According to optB88-vdW on rev-vdW-DF2 geometries, an ordered monolayer of the thiol C11H24OS (R-SH → RS* + ½ H2, R = 11-hydroxyundecyl) on bare Ni(111) (3.85 molecules per nm², 1 per cell) (remark: not checked against measurements; uncertain by about 0.2 μB) has a coating-induced spin moment change of the ferromagnetic slab of -0.3 μB per molecule.